First-principles data

a-HZO (Zr:Hf = 94:6) by r2SCAN+rVV10 (remark: a learned potential made the glass) -> density d 5.76 g/cm³
amorphous hafnium zirconium lanthanum aluminum oxide (Zr/(Hf+Zr+La+Al) = 0.29, La/(Hf+Zr+La+Al) = 0.21, Al/(Hf+Zr+La+Al) = 0.12) by r2SCAN+rVV10 (remark: a learned potential made the glass) -> amorphous limit of thermal conductivity (Cahill–Pohl) at 300 K 0.90 W/(m K), Cahill–Pohl κ_min in the high-temperature limit 1.0 W/(m K), compressional wave velocity 4.96 km/s, transverse elastic wave velocity 2.56 km/s